First-principles data

LAK on r2SCAN geometries gives a Zn atom (bonded to 3 O; to 4 O without the defect; 2.49 Å from the defect) at an O vacancy holding one H (charge +1; as H on metal; the missing O was bonded to 5 Zn; nearest metals Zn at 1.9 Å, Zn at 2.0 Å, Zn at 2.1 Å, Zn at 2.4 Å and Zn at 2.5 Å) in amorphous oxide of In and Zn in the atomic ratio 1:2 (remark: such values missed their lab check; a learned potential made the glass) a C_Q(⁶⁷Zn) of 54.8 MHz.
LAK on r2SCAN geometries predicts that a Zn atom (bonded to 4 O at 1.91 to 2.23 Å) in amorphous oxide of Ga and Zn in the atomic ratio 1:5 (sample 4, generated by quenching, no defect introduced) (remark: such values missed their lab check; a learned potential made the glass) has a C_Q(⁶⁷Zn) of 29.7 MHz.
HSE06 on r2SCAN geometries gives a Zn atom (bonded to 4 O; 3.41 Å from the defect) at interstitial H (charge +1; as a hydroxyl; nearest metals Ga at 2.4 Å, Ga at 2.5 Å, Zn at 2.8 Å, Zn at 2.8 Å and Ga at 3.0 Å) in amorphous oxide of Ga and Zn in the atomic ratio 1:1 (remark: such values missed their lab check; a learned potential made the glass) a C_Q(⁶⁷Zn) of 17.6 MHz.